AlCaCu (P-62m) by HSE06 → calculated bandgap 0.00 eV